Calculated properties

Crystal, Space group, System, Functional, Remark, Result
AuSi, Pnma, (010) face, DFT (r2SCAN), -, E_vac − EF 4.79 eV
WSiO5, C2/c, -, DFT (r2SCAN), -, atomic volume 12.6 Å^3/atom
Cd31MoO16Te16, C2, -, DFT (r2SCAN), -, computed Eg 0.00 eV
Ba2Bi3, Immm, -, r2SCAN+rVV10, -, E_surf for the lowest-energy termination of the most easily formed face 0.49 J/m²; electron work function for the energetically most favorable surface orientation and termination 3.23 eV
Fe9Co7, Pm-3m, -, DFT (r2SCAN), -, elongation of the crystal's equilibrium form 1; ECS flatness 1; Wulff-averaged surface energy 2.828 J/m²; formation energy of a 5 nm nanoparticle 0.045 eV per atom; Wadell sphericity of the Wulff polyhedron 0.97
Nd2Ti2O5Se2, I4/mmm, (001) face, r2SCAN+rVV10, -, surface formation energy 0.32 J/m²
Ag2BeGeSe4, I-42m, (110) face, r2SCAN+rVV10, may be polar, surface formation energy 0.48 J/m²
Zr5TiN6, P63/mcm, (21-30) face, DFT (r2SCAN), -, E_vac − EF 3.04 eV
MgTiN2, R-3m, -, DFT-PBEsol, without LO-TO splitting, highest optical phonon frequency at Γ 680 cm⁻¹
C14 YMg2, -, (10-10) face, DFT (r2SCAN), -, surface formation energy 0.97 J/m²
Sc3Mg4Al, P4mm, -, DFT (r2SCAN), -, ΔHf -0.15 eV per atom
ordered Cd0.2Zn0.8Se, I-4, -, DFT (r2SCAN), -, net magnetization 0.00 μ_B/atom
BaSr3Bi2O, I4mm, -, DFT (r2SCAN), -, compression modulus 36 GPa
silicon(IV) sulfide, P21/c, -, r2SCAN+rVV10, -, rigidity modulus 11 GPa; Young's modulus 28 GPa
AgZn2GaS4, I-42m, (102) face, r2SCAN+rVV10, -, surface formation energy 0.64 J/m²
Ruddlesden-Popper SrHo2Al2O7, -, -, DFT (r2SCAN), -, rigidity modulus 121 GPa; Young's modulus 301 GPa